Calculated properties

When monoclinic RbLiO2 (C2/m) is calculated with DFT-HSE06, the calculated lowest direct bandgap is 4.46 eV.
When triclinic V2OCl4 (P-1) is calculated with HSE06+D3, the calculated lowest direct bandgap is 2.49 eV and the ρ_calc is 3.10 g cm⁻³.
When monoclinic CaSiO2 (P2_1/m) is calculated with DFT-r2SCAN, the calculated lowest direct bandgap is 0.49 eV.
We ran PBE0 on triclinic Na2Ni3Mn2Sn2O10 (P-1) and found that its calculated lowest direct bandgap is 4.06 eV, its ρ_calc is 5.72 g cm⁻³ and its energy relative to the most stable decomposition products is 39 meV atom⁻¹.
We ran DFT-r2SCAN on orthorhombic Be2PN3 (Cmc2_1) and found that its calculated lowest direct bandgap is 5.71 eV.
We ran DFT-HSE06 on trigonal Li5MgSbTe2 (P-3m1) and found that its calculated lowest direct bandgap is 2.75 eV and its calculated electronic band gap Eg with SOC included is 1.79 eV.
We ran r2SCAN+U on Cu3FeRh4O9 (P-6m2) and found that its calculated lowest direct bandgap is 0.64 eV.
When triclinic Zn2V2O7 (P-1) is calculated with DFT-HSE06, the calculated lowest direct bandgap is 3.76 eV.
We ran DFT-r2SCAN on monoclinic SrZr2VN5 (P2_1/c) and found that its calculated lowest direct bandgap is 2.26 eV.
When orthorhombic ZnAl2SiN4 (Pmn2_1) is calculated with DFT-r2SCAN, the calculated lowest direct bandgap is 4.45 eV.
We ran DFT-r2SCAN on tetragonal BaGeAs2 (I-42d) and found that its calculated lowest direct bandgap is 0.87 eV.
We ran DFT-r2SCAN on monoclinic BaHgGe2O6 (P2_1/c) and found that its calculated lowest direct bandgap is 2.78 eV.
When monoclinic Zr3Nb4N8 (Cm) is calculated with DFT-HSE06, the calculated lowest direct bandgap is 0.41 eV.
When Be4BC2N (R-3m) is calculated with DFT-HSE06, the calculated lowest direct bandgap is 2.15 eV.
When orthorhombic YInN2 (Pna2_1) is calculated with DFT-r2SCAN, the calculated lowest direct bandgap is 2.03 eV.
When triclinic GeSb2S7 (P1) is calculated with r2SCAN+rVV10, the calculated lowest direct bandgap is 0.41 eV.
We ran DFT-r2SCAN on tetragonal LaYMgO4 (P4_122) and found that its calculated lowest direct bandgap is 3.83 eV.
When orthorhombic HgCdPoTe (Pbam) (no spin) is calculated with r2SCAN+rVV10, the calculated lowest direct bandgap is 0.32 eV.
We ran DFT-HSE06 on triclinic NaLi4Sc6Cr3O6(CO3)10 (P1) and found that its calculated lowest direct bandgap is 4.54 eV.
When monoclinic PtO2(NO2)(NO3) (P2_1/c) is calculated with r2SCAN+rVV10, the calculated lowest direct bandgap is 2.10 eV.
When Te2Se (P63mc) is calculated with DFT-HSE06, the calculated lowest direct bandgap is 0.85 eV.
We ran DFT-HSE06 on rhombohedral MoBO3 (R-3c) and found that its calculated lowest direct bandgap is 3.32 eV and its calculated electronic band gap Eg with SOC included is 3.09 eV.
When orthorhombic CmPS3 (Pnma) is calculated with r2SCAN+rVV10, the calculated lowest direct bandgap is 1.43 eV.
We ran DFT-HSE06 on orthorhombic LaMoN3 (Pna2_1) and found that its calculated lowest direct bandgap is 1.73 eV.